First-principles data

Pt3Te8W (Imm2) | optB88-vdW | enthalpy of formation: 0.04 eV per atom
WMoSe4, sheet | DFT-PBEsol | a-axis lattice constant: 3.270 Å | cell parameter along the b axis: 5.664 Å | mean NN distance: 2.518 Å | distance between the outermost atomic planes: 3.335 Å